First-principles data

Within r²SCAN, orthorhombic PbHgP14 (Pnma) is found to have a density ρ of 3.87 g cm⁻³ and a crystal binding energy relative to isolated atoms of 3.23 eV atom⁻¹.
Within r²SCAN, hexagonal Be3Ni2Zr (P6/mmm) is found to have a density ρ of 5.83 g cm⁻³, a signed distance to the hull of all other phases (positive above) of -32 meV atom⁻¹, a crystal binding energy relative to isolated atoms of 4.85 eV atom⁻¹ and a density of states at the Fermi energy of 0.55 per eV per atom.
orthorhombic MgSe2 (Pnnm) was studied in r²SCAN+rVV10, where its density ρ equals 4.40 g cm⁻³, its signed distance to the hull of all other phases (positive above) equals 44 meV atom⁻¹ and its crystal binding energy relative to isolated atoms equals 3.37 eV atom⁻¹.
Within r²SCAN+rVV10, ThSnO3 (P4/nmm) is found to have a density ρ of 8.37 g cm⁻³, a signed distance to the hull of all other phases (positive above) of 52 meV atom⁻¹ and a crystal binding energy relative to isolated atoms of 6.77 eV atom⁻¹.
tetragonal ZnCd3Mg2Sc2 (P-4m2) was studied in r²SCAN, where its density ρ equals 5.59 g cm⁻³, its signed distance to the hull of all other phases (positive above) equals 13 meV atom⁻¹, its crystal binding energy relative to isolated atoms equals 2.30 eV atom⁻¹ and its density of states at the Fermi energy equals 0.33 per eV per atom.
tetragonal CoLiAs (P4/nmm) was studied in r²SCAN+rVV10, where its density ρ equals 5.64 g cm⁻³, its signed distance to the hull of all other phases (positive above) equals 9 meV atom⁻¹, its crystal binding energy relative to isolated atoms equals 3.68 eV atom⁻¹ and its density of states at the Fermi energy equals 0.59 per eV per atom.
Within r²SCAN, hexagonal BiTlSb (P-6m2) is found to have a density ρ of 9.69 g cm⁻³, a signed distance to the hull of all other phases (positive above) of 89 meV atom⁻¹, a crystal binding energy relative to isolated atoms of 2.24 eV atom⁻¹ and a density of states at the Fermi energy of 0.46 per eV per atom.
Within r²SCAN, monoclinic Pb2PoO6Te (P21) is found to have a density ρ of 8.01 g cm⁻³, a signed distance to the hull of all other phases (positive above) of 27 meV atom⁻¹ and a crystal binding energy relative to isolated atoms of 3.87 eV atom⁻¹.
Within r²SCAN+rVV10, orthorhombic IrLuGe (Pnma) is found to have a density ρ of 13.85 g cm⁻³, a signed distance to the hull of all other phases (positive above) of -47 meV atom⁻¹, a crystal binding energy relative to isolated atoms of 6.44 eV atom⁻¹ and a density of states at the Fermi energy of 0.27 per eV per atom.
tetragonal ReVO6 (P4mm) was studied in r²SCAN, where its density ρ equals 5.09 g cm⁻³, its signed distance to the hull of all other phases (positive above) equals 37 meV atom⁻¹ and its crystal binding energy relative to isolated atoms equals 5.63 eV atom⁻¹.
cubic RhBiTe (P213) was studied in r²SCAN, where its density ρ equals 10.31 g cm⁻³, its signed distance to the hull of all other phases (positive above) equals -73 meV atom⁻¹ and its crystal binding energy relative to isolated atoms equals 3.75 eV atom⁻¹. In the lab, RhBiTe (pyrite type) shows a density of 10.61 g/cm³ (298 K, X-ray density).
orthorhombic SnAu2Br6 (Fddd) was studied in r²SCAN+rVV10, where its density ρ equals 5.81 g cm⁻³, its signed distance to the hull of all other phases (positive above) equals 69 meV atom⁻¹ and its crystal binding energy relative to isolated atoms equals 2.62 eV atom⁻¹.
tetragonal Cu2PrSi2 (I4/mmm) was studied in r²SCAN, where its density ρ equals 6.49 g cm⁻³, its signed distance to the hull of all other phases (positive above) equals -71 meV atom⁻¹ and its density of states at the Fermi energy equals 0.24 per eV per atom.
rhombohedral HgK4As2 (R-3m) was studied in r²SCAN, where its density ρ equals 3.16 g cm⁻³, its signed distance to the hull of all other phases (positive above) equals -84 meV atom⁻¹ and its crystal binding energy relative to isolated atoms equals 1.94 eV atom⁻¹.
trigonal SnRbIO6 (P312) was studied in r²SCAN, where its density ρ equals 4.60 g cm⁻³, its signed distance to the hull of all other phases (positive above) equals 25 meV atom⁻¹ and its crystal binding energy relative to isolated atoms equals 3.63 eV atom⁻¹.
hexagonal Pt2SrBa (P-6m2) was studied in r²SCAN, where its density ρ equals 8.79 g cm⁻³, its signed distance to the hull of all other phases (positive above) equals 16 meV atom⁻¹, its crystal binding energy relative to isolated atoms equals 4.68 eV atom⁻¹ and its density of states at the Fermi energy equals 0.23 per eV per atom.
Within PBEsol, cubic CdHgLi2 (F-43m) is found to have a density ρ of 7.59 g cm⁻³ and a density of states at the Fermi energy of 0.31 per eV per atom.
Within r²SCAN, normal spinel SnMg2O4 is found to have a density ρ of 4.88 g cm⁻³, a signed distance to the hull of all other phases (positive above) of 37 meV atom⁻¹ and a crystal binding energy relative to isolated atoms of 5.05 eV atom⁻¹. Measurements on it find a density of 4.74 g/cm³.
stibnite Sb2S3 (without spin polarization) was studied in r²SCAN+rVV10, where its density ρ equals 4.56 g cm⁻³ and its crystal binding energy relative to isolated atoms equals 3.28 eV atom⁻¹. Measurements on Sb2S3 (Pnma) find a density of 4610 kg/m³ and a cohesive energy of 3.12 eV per atom (heats of formation).
Within r²SCAN, cubic ZrCs2F6 (Fm-3m) is found to have a density ρ of 3.97 g cm⁻³, a signed distance to the hull of all other phases (positive above) of 35 meV atom⁻¹ and a crystal binding energy relative to isolated atoms of 5.03 eV atom⁻¹.
tetragonal BiSrI (I4/mmm) was studied in r²SCAN+rVV10, where its density ρ equals 6.69 g cm⁻³, its signed distance to the hull of all other phases (positive above) equals -37 meV atom⁻¹, its crystal binding energy relative to isolated atoms equals 3.35 eV atom⁻¹ and its density of states at the Fermi energy equals 0.18 per eV per atom.
Within r²SCAN, Hf2MoGe2 (P4/mbm) (no spin) is found to have a density ρ of 11.44 g cm⁻³, a crystal binding energy relative to isolated atoms of 5.89 eV atom⁻¹ and a density of states at the Fermi energy of 0.269 per eV per atom.
Within vdW-DF-cx, zavaritskite (BiOF) is found to have a density ρ of 9.34 g cm⁻³ and a signed distance to the hull of all other phases (positive above) of -34 meV atom⁻¹. When it is measured, the density is 9.21 g/cm³ (zavaritskite, from X-ray cell).
monoclinic TaNdO4 (C2/c) was studied in r²SCAN, where its density ρ equals 8.11 g cm⁻³ and its signed distance to the hull of all other phases (positive above) equals -64 meV atom⁻¹.